Calculated properties

- Cd(CH4N2S)2(SCN)2·2H2O (P-1), self-trapped hole: r2SCAN+rVV10 self-trapping energy 0.56 eV, Et − Ev 1.59 eV, structural distortion energy ΔE_dist 1.03 eV
- Pt2Al2.25In0.75 (P-3m1, no. 164), chemically disordered alloy: r2SCAN ΔEf -0.92 eV/atom
- D022 HfAl3(001) surface (I4/mmm, no. 139), top layer HfAl, then 2 Al and, on the other side, top layer 2 Al, then HfAl: r2SCAN average surface energy 1.94 J/m^2, mean tensile surface stress averaged over in-plane directions 0.7 N/m
- Tl3BiO3 (P21/m, no. 11): r2SCAN+rVV10 monolayer EA 3.25 eV, layer thickness between outermost atomic planes 7.42 angstrom, single-layer strain on separation from the parent crystal 0.0 %, bulk layer spacing d 9.78 angstrom, closest interlayer contact distance 3.42 angstrom
- monoclinic Ag2CO3, self-localized hole: r2SCAN (remark: no self-trapped carrier was found) self-trapping energy 0.00 eV
- CuGaTeSe (Cc, no. 9), copper-on-gallium antisite: r2SCAN+rVV10 with HSE06 band edges number of unpaired electrons (q = -1) 1, number of unpaired electrons (q = -2) 0.00
- zinc blende GaAs (F-43m, no. 216), arsenic-on-gallium antisite neighboring substitutional carbon on the arsenic site: HSE06 charge-state transition level (+/0) referenced to the VBM 0.75 eV, charge-state transition level (+/0) under the CBM 0.60 eV, charge-state transition level (0/-) referenced to the VBM 1.06 eV, charge-state transition level (0/-) under the CBM 0.29 eV
- Na3BP2 (P21/c, no. 14), phosphorus vacancy defect, site 4e at 0.45 0.06 0.73: r2SCAN with HSE06 band edges (remark: further charges may be stable) E_ZPL (hole capture, initial charge 0) 1.75 eV, lattice reorganization energy λ (h⁺ capture, initial q = 0) 0.44 eV, mean phonon energy Eph for capture of a hole by the 0 charge state 55 meV, Huang–Rhys factor S (lower bound, hole capture, q = 0) 8.0, classical barrier for nonradiative hole capture in charge state 0 0.96 eV, emission maximum assuming radiative hole capture by a center of charge 0 1.31 eV